Calculated properties

crystal  symmetry  method  rigidity modulus [GPa]  Young's modulus (Y) [GPa]  transverse contraction ratio  crystal density [g/cm³]  inverse volume compressibility [GPa]  universal anisotropy
CoZnCuF₆  #15  r2SCAN+U  32.9  88.0  0.34  4.89  86.4  0.44